triclinic AgFe2V3O12 (space group #2) was studied in r²SCAN+U, where its bulk elastic modulus equals 76 GPa.
Within r²SCAN, ScTaN2 (space group R-3m) is found to have a bulk elastic modulus of 281 GPa.